clean Si-Co-Si trilayer-terminated CoSi2(111), surface Co atom (bonded to 7 Si, and to In of the adsorbate; 0.6 Å below the adsorbate-free surface's top heavy atom; one of 3 alike) beside reacted InMe3 (split into CH3In (on Co and Si), CH3 (on Co and Si) and CH3 (on Si)), areal coverage of 0.91 per square nanometer
functional: r2SCAN+rVV10
remark: other products may be lower
Co-Si bond length (min): 2.21 Å
longest Co–Si bond length: 2.35 Å
cobalt–indium bond distance to the adsorbate: 3.04 Å

Rh(hfac)(CO)2* → Rh(hfac)(CO)* + CO* on Rh(211) + 5.6 Al/nm², 1.78 nm² cell, hfac: hexafluoroacetylacetonate
functional: rev-vdW-DF2
Rh-C bond length in the transition state (breaking bond): 2.83 Å
ν_imag of the transition state (magnitude, slab frozen): 172 cm^-1
q_ads(TS), net Bader charge: -2.47 e
zero-point energy correction to the forward activation energy: -0.02 eV